Calculated properties

[RPBE] S_Ni substitutional defect at the Σ9 (221)[11̄0] symmetric tilt GB in NiAl (CsCl type), 1 solute atom per 0.74 nm² (remark: not checked against measurements): minimum segregation energy over all sites, relative to a substitutional site in bulk NiAl (negative if bound) = -1.03 eV